Calculated properties

Within r²SCAN+rVV10, a film of monoclinic ZrSe3(001) on cubic SiC2N4(110) is found to have a work of separation of 0.01 J/m², a shortest distance across of 2.15 Å and an interface dipole of 0.42 eV.